crystal  case  theory  remark  energy change on moving the solute from an interstitial site in bulk Mo to the most stable segregation site [eV]
H at the Σ7 (321)[-111] symmetric tilt grain boundary in bcc Mo  one solute atom per 0.93 nm²  PBEsol  the same calculation in r2SCAN missed its lab check  -0.82